## Cd₂SnS₃ (Immm)
LDA results
density of states within about 0.4 eV of the Fermi energy: 0.133 states/eV per atom